Calculations on rhombohedral InN4ScY2 in R3m, #160 with PET-MAD-S 1.6+D3(BJ) (machine-learned potential) yield a formation energy of -1.59 eV per atom.
Calculations on cubic Nb2O6PbSr in Fm-3m, #225 with MACE-MPA-0 (machine-learned potential) yield a formation energy of -2.49 eV per atom.
Calculations on Be3La2AsP3 in P-6m2 with AM05 (remark: doubtful: it includes the strain energy of another functional's geometry) yield a formation energy of -0.59 eV per atom.
Calculations on monoclinic B4CoCrFeMo3 in Pm, #6 with GGA-PBEsol (remark: doubtful: it includes the strain energy of another functional's geometry) yield a formation energy of -0.46 eV per atom.
With PW91, we obtain for ZrTiS4 in Pc (remark: doubtful: it includes the strain energy of another functional's geometry) a formation energy of -1.32 eV per atom.
Calculations on Mg3Al in P63/mmc with revPBE+D3(BJ) yield a formation energy of 0.01 eV per atom.
Calculations on monoclinic Al3In3S2Se4 in Cm, #8 with PBEsol+D3(BJ) (remark: doubtful: it includes the strain energy of another functional's geometry) yield a formation energy of -0.57 eV per atom.
With SCAN, we obtain for monoclinic Cd2Hg3MgS6 in Cm, #8 (remark: doubtful: it includes the strain energy of another functional's geometry) a formation energy of -0.61 eV per atom.
Calculations on Ga3Al3As2PSb3 in P31m with PET-MAD-S 1.6+D3(BJ) (machine-learned potential) yield a formation energy of -0.35 eV per atom.
Calculations on spinel zinc indate in Fd-3m, #227 with GGA-PBEsol yield a formation energy of -1.60 eV per atom.
With r²SCAN, we obtain for rhombohedral As5Ga3In2 in R3m, #160 (remark: doubtful: it includes the strain energy of another functional's geometry) a formation energy of -0.40 eV per atom.
Calculations on triclinic Hf3O8Zr in P1, #1 with revPBE (remark: doubtful: it includes the strain energy of another functional's geometry) yield a formation energy of -3.50 eV per atom.